Simulation summary

crystal & system & functional & remark & segregation energy relative to a substitutional site in bulk MoSi₂ (negative = favorable segregation) [eV] \\
\hline
copper substituted for silicon at the (114)[1-10] symmetrical tilt grain boundary in C11b-structured MoSi₂ & most compressed Si substitutional site, solute coverage 1/0.81 nm⁻² & r2SCAN & not checked against measurements & -0.37 \\